Crystal	Symmetry	System	Theory	Remark	Result
amorphous In-Ga-O with In:Ga = 2:1	-	O atom (bonded to 2 In and 1 Ga at 1.90 to 2.14 Å), quenched structure 5, no defects	r²SCAN with semicore states	such values missed their lab check; a learned potential made the glass	quadrupole coupling C_Q of ¹⁷O 5.62 MHz
bare W(110)	-	ordered monolayer of the carboxylic acid C7H5F9O2 (R-COOH → RCOO* + ½ H2, R = 1H,1H,2H,2H-perfluorohexyl), 2.36 molecules per nm², 1 per cell	rev-vdW-DF2	a carboxylate has bent over, and binds through its carbon too	number of gauche bonds in the tails 0 per cell; mean number of bonds to the surface 6 per molecule; mean bond length from the molecule's O to the surface's W 2.16 Å; mean bond length from the molecule's C to the surface's W 2.50 Å
SiGe (F-43m) with Cd on 1.56% of the Ge sites (3.7×10²⁰ cm⁻³)	-	ordered alloy, periodic array of neutral dopants, at the undoped r2SCAN lattice, no spin-orbit coupling	LAK on r²SCAN geometries	not checked against measurements; its carriers are neither clearly free nor bound	shift of the conduction band edge on doping (aligned at the host's cores) 0.037 eV; spectral weight kept by the conduction band edge 98 %; share of the conduction band edge on Cd 0.4 %; spin splitting of the conduction band edge (minority minus majority) 0.006 eV
amorphous Ga-Zn-O with Ga:Zn = 2:1	-	O atom (bonded to 2 Ga and 1 Zn at 1.83 to 1.98 Å) (the higher in coupling of 2 such), quenched structure 8, no defects	r²SCAN with semicore states	such values missed their lab check; a learned potential made the glass	quadrupole coupling C_Q of ¹⁷O 5.49 MHz
free-standing HfO₂ slab (parent phase: antipolar orthorhombic Pbca, orientation: (100), cation layers: 6)	-	ε∥ = -3% (biaxial), both faces clean, (hkl) in the 10.0 × 5.2 × 5.0 Å setting	r²SCAN+rVV10	this method missed its lab check; it may have no barrier to the lower form; only metastable	change from the bulk in the spacing between cation layers 1 and 2 (counted from the face with the higher vacuum level) 12.7 %; change from the bulk in the spacing between cation layers 2 and 3 (counted from the face with the higher vacuum level) 0.9 %; change from the bulk in the spacing between cation layers 3 and 4 (counted from the face with the higher vacuum level) 0.1 %; change from the bulk in the spacing between cation layers 4 and 5 (counted from the face with the higher vacuum level) 0.0 %; change from the bulk in the spacing between cation layers 5 and 6 (counted from the face with the higher vacuum level) 10.7 %
amorphous In-Zn-O with In:Zn = 1:1	-	Zn atom (neighbours O at 1.99, 2.00 and 2.06 Å; H at 1.66 Å; nearest metal Zn at 2.91 Å; 1.66 Å from the defect) at an O vacancy with one H 2.2 Å away (charge -1; as H on metal; the missing O was bonded to 2 In and 1 Zn; the metals nearest to the vacant site are Zn at 1.7 Å, In at 1.7 Å, In at 1.9 Å, Zn at 3.1 Å and Zn at 3.5 Å)	r²SCAN	such values missed their lab check; a learned potential made the glass; it may ionize in a larger cell; metals trap two of the electrons, and in HSE06 such forms are almost never as stable as charge +1	quadrupole coupling C_Q of ⁶⁷Zn 11.7 MHz; field-gradient asymmetry η 0.73
CH₃CH(CH₃)OH* → CH₃C(CH₃)OH* + H* on Ru(0001) with 1.9 nm⁻² of preadsorbed 1,3-cyclohexadiene	-	1.59 nm² cell, chd: 1,3-cyclohexadiene	harmonic transition-state theory on r²SCAN+rVV10//rev-vdW-DF2	the same calculation in rev-vdW-DF2 missed its lab check on clean surfaces' barriers; any barrier to entering the layer is left out; may be too fast, as any rise to the separated fragments isn't counted	log10 of the reaction probability per collision from the gas (300 °C, if the layer doesn't block it) -3.1
F_ad on free-standing ML 2H-MoS₂ at 4% tensile biaxial strain	-	-	dielectric-dependent range-separated hybrid r²SCAN	a shallow level, mostly set by the cell's size; such values missed their lab check	transition level above valence band (+1/0) 1.01 eV; transition level below conduction band (+1/0) 0.75 eV; transition level relative to the vacuum level (+1/0) -5.36 eV
in-plane Sn diffusion along the coincidence interface between Cu(111) and Si-terminated 3C-SiC(111)	-	13:9 lattice match, 13.9° rotation, strains of -1.4% and -1.4% in SiC	RPBE	the same calculation in r2SCAN missed its lab check; an idealized interface	activation energy including any defect formation (along [-101]) 1.52 eV; activation energy including any defect formation (along [1-21]) 1.52 eV; activation energy in the easiest direction minus the bulk's 0.06 eV; activation energy in the easiest direction minus the bulk's, plus the segregation energy -0.26 eV
silicon carbide (SiC)	P6₃mc	Si-site Mo at the C core of the vacancy-type Frank partial dislocation, 4H polytype, b = 1/4[0001], line direction ⟨11-20⟩, fault plane (0001), lowest-energy core found, one defect every 12.3 Å along the line	HSE06 on r²SCAN geometries	the same calculation in r2SCAN missed its lab check in Si	binding energy to the dislocation (positive if they attract, charge 0) 2.32 eV; binding energy to the dislocation (positive if they attract, charge +1) 2.14 eV
rock salt lead selenide	Fm3̄m	N_Se defect, chemical potentials referenced to the elemental phases	rev-vdW-DF2 with HSE06 band edges	not checked against measurements	formation energy with Fermi level in mid gap 3.23 eV; most stable charge with Fermi level in mid gap -1 e
gaseous Ni(CO)3(SMe2)	-	name: tricarbonyl(dimethyl sulfide)nickel	G0W0@ωB97X-D3(BJ)//ωB97X-D3(BJ)	not checked against measurements	binding energy of occupied level 7 (counted from the highest, with levels of like energy grouped) 13.5 eV; binding energy of occupied level 8 (counted from the highest, with levels of like energy grouped) 14.3 eV; binding energy of occupied level 9 (counted from the highest, with levels of like energy grouped) 14.9 eV; binding energy of occupied level 10 (counted from the highest, with levels of like energy grouped) 15.2 eV; binding energy of occupied level 11 (counted from the highest, with levels of like energy grouped) 15.5 eV; binding energy of occupied level 12 (counted from the highest, with levels of like energy grouped) 15.5 eV
zinc-blende GaP	F-43m	Pd on Ga's site, in its lowest form at each charge	r²SCAN	the spin is unsure; not checked against measurements	lowest principal value of the elastic dipole (positive if it expands the crystal) (charge -1, Fermi level at the valence band top) -3.5 eV; middle principal value of the elastic dipole (positive if it expands the crystal) (charge -1, Fermi level at the valence band top) -2.8 eV; highest principal value of the elastic dipole (positive if it expands the crystal) (charge -1, Fermi level at the valence band top) 4.3 eV
H₂* + F* → HF* + H* step on Al/Rh-terminated RhAl(110) bearing a F precoverage of 9.9 atoms per nm²	-	simulation cell of 1.01 nm² in the surface plane	harmonic transition-state theory on r²SCAN+rVV10//rev-vdW-DF2	the same calculation in rev-vdW-DF2 missed its lab check on clean surfaces' barriers; the surface itself rearranges; it may split as it lands; the layer rearranges into a lower form than its reference; the layer has a lower arrangement that the search missed; the barrier may be too high, as the path starts above the reactants' lowest state; the search may have missed a lower arrangement of the layer; may include a further rebuilding of the surface; only an estimate, as no saddle converged	log10 of the forward rate constant in s⁻¹ (200 °C, per site at unit coverages) -3.1; log10 of the forward rate constant in s⁻¹ (300 °C, per site at unit coverages) -0.3; log10 of the forward rate constant in s⁻¹ (400 °C, per site at unit coverages) 1.6
gas-phase dissociation Pt(CO)₃(py) → Pt(CO)₃ + pyridine	-	py: pyridine	ωB97M-V//ωB97X-D3(BJ)	not checked against measurements	bond dissociation energy at 0 K 0.29 eV
α-cristobalite SiO₂(101) at a surface fluorine density of 4.9 nm⁻²	-	etch step (*O)SiF3 + Cl(g) → *O• + SiClF3(g) (Cl• breaking the last Si-O back bond, from the Si side; once the site has reacted with 2 HF), lateral cell area of 1.63 nm²	RPBE//r²SCAN+rVV10	r2SCAN+rVV10 missed its lab check on barriers; semilocal DFT tends to lower or remove radicals' barriers	activation barrier (from the adsorbed state) 0.87 eV; reverse barrier (from the adsorbed products) 0.43 eV; overall barrier (largest rise from any state to a later one, desorption included) 1.13 eV
cobalt (Co)	P6₃/mmc	under [101̄1] uniaxial tensile stress	r²SCAN	the same calculation in PBEsol missed its lab check; this functional wrongly puts hcp cobalt above fcc, which may make its peak early	ideal tensile strength (first peak of the true stress) 8.19 GPa
Ga₃AlP₄	P4̄3m	As_Ga defect, ordered alloy	HSE06	-	zero phonon line (hole capture at charge 0) 1.25 eV; relaxation energy (hole capture at charge 0) 0.18 eV; mean phonon energy (hole capture at charge 0) 39 meV; lower bound on the Huang Rhys factor (hole capture at charge 0) 4.5; classical barrier to nonradiative capture (hole capture at charge 0) 1.64 eV; emission peak if radiative (hole capture at charge 0) 1.08 eV
HF₂⁻-mediated Si–N bond breaking in the Si(OH)₃-NH₂ cluster model of silicon nitride in water	-	1 further explicit water, 1 mol/L etchant, associative path other than the lowest one found	LC-ωPBE-D3(BJ)/SMD//B3LYP-D4	this method missed its lab check; with so few waters the barrier may be far off; ωB97M-V's Si-N barriers are far below those from measured etch rates	Gibbs energy barrier at 25 °C (largest rise from the reactants or any minimum reached first) 52.4 kJ/mol
regular Al-O bond near the interface of Al₂SiO₅ on GaN(0001)	-	1.4 Å into the amorphous Al2SiO5 from interface 1, the Ga face, (0001), of GaN against Al2SiO5, total charge 0, reaction: Al-O + H2 → Al-H + H-O	HISS	one path at one site in one model; the bonds that change differ from those named; not checked against measurements	forward barrier 2.75 eV; reverse barrier 0.72 eV; reaction energy (final less initial state) 2.03 eV
amorphous In-Ga-Zn oxide (In:Ga:Zn = 1:3:6)	-	Ga atom (bonded to 4 O; 2.90 Å from the defect) at an O vacancy holding two H (charge +2; as one H on metal and a hydroxyl; the missing O was bonded to 1 Ga and 3 Zn; nearest metals Ga at 1.6 Å, Zn at 2.1 Å, Zn at 2.1 Å, Zn at 2.6 Å and In at 3.4 Å)	HSE06 on r²SCAN geometries	such values missed their lab check; a learned potential made the glass	quadrupole coupling C_Q of ⁷¹Ga -12.5 MHz
Si(001) with an overlayer of HfO₂	-	Si dangling bond (backed by two Si and one O) with P in place of the Si (charge -2; 0.4 Å into the Si from the interface; nearest its centre are P at 0.0 Å, Si at 2.2 Å and Si at 2.2 Å) in a stack	PBEsol on HSE06 geometries	atoms' shifts narrowly missed their lab check; one small model of the interface; includes a wider rearrangement of the stack	initial-state Si 2p binding-energy shift caused by the defect (one atom 3.9 Å from the defect's centre) -0.28 eV; initial-state Hf 4f binding-energy shift caused by the defect (one atom 4.0 Å from the defect's centre) -0.13 eV; initial-state Si 2p binding-energy shift caused by the defect (one atom 4.0 Å from the defect's centre) -0.24 eV
reaction in water with H₂O and Si(OH)₃(Si(GeH₃)₂(SiH₃)) as reactants and Si(OH)₄ and SiH(GeH₃)₂(SiH₃) as products	-	purely implicit solvation in pure water, undissociated molecules at 1 M	DLPNO-CCSD(T)/CBS//B3LYP-D4 plus ωB97M-V/SMD solvation	checked against only a few measurements	Gibbs energy of reaction at 25 °C -112.3 kJ/mol
reaction Ir(C2H4)2(Cp)* + O* → Ir(C2H4)2* + cyclo[CH(O)CHCHCHCH]* on Ir(211)	-	-	rev-vdW-DF2	this method missed its lab check; an adsorbate's ring lies on the surface, and has nearly left its metal; the barrier may be far too high, as the path may not begin at the reactant's lowest pose; only an estimate, as no saddle converged	activation barrier from the separately adsorbed reactants 2.43 eV